DFT results

[r²SCAN+rVV10] α-Sr2VO4, Fe_V, 1 out of 5: D(E) averaged from about 0.4 eV below to about 0.4 eV above EF = 0.192 states/eV per atom, spin polarization near the Fermi level = 76.60 %, net spin magnetic moment per cell = 7.717 μ_B, largest single-site spin moment (m_max) = 3.826 μ_B
[HSE06@PBE] PtF4 in Fdd2: calculated Eg^dir = 3.222 eV
[r2SCAN] iridium ditelluride (IrTe2) in #12, (100) surface, 10.1 Å thick film: D(E) averaged from about 0.2 eV below to about 0.2 eV above EF = 0.480 states/eV per atom
[r2SCAN] NbMo2CN2 in #156, (11-20) surface, 4.4 Å thick film: D(E) averaged from about 0.2 eV below to about 0.2 eV above EF = 0.596 states/eV per atom
[PBEsol] NaScZn4N4 in #10, (100) surface, 5.8 Å thick film: E_vac − E_CBM = 2.93 eV
[BLYP+D3(BJ)] silicon diselenide (SiSe2) in #72, neutral F_i, 36 atoms/cell: calculated widest band gap in the vicinity of the Fermi level = 1.679 eV, calculated HOMO-LUMO gap = 0.000 eV; vs measured: undoped SiSe2 (phase not stated): band gap = 2.4 eV
[r²SCAN+D3(BJ)] Janus SnSSe, two-dimensional structure, 4-layer-thick film: calculated Eg^dir = 1.131 eV
[PBE+D3(BJ)] ordered HfSi0.5Ge0.5Te4 in #8: mean separation ⟨d⟩ between germanium and its 4 closest neighbors = 2.713 Å, mean separation ⟨d⟩ between silicon and its 4 closest neighbors = 2.657 Å